Computed values

According to DFT (PBEsol), SrY<sub>2</sub>O<sub>4</sub> (strontium yttrium oxide) (Fd-3m) has an energy of formation of -3.41 eV/atom.
At the optPBE-vdW level, the (100) facet of RhCo<sub>2</sub> (P4/nmm) (6.5 Å thick layer) shows a density of states within about 0.2 eV of the Fermi level of 1.407 states/eV per atom, a spin polarisation near the Fermi level of -34.66 % and a largest spin moment on one atom of 1.809 μB.